Calculated properties

orthorhombic Mg3WN3 in Cmcm / LDA / N(E) within ~0.4 eV of E_F: 0.092 states/eV per atom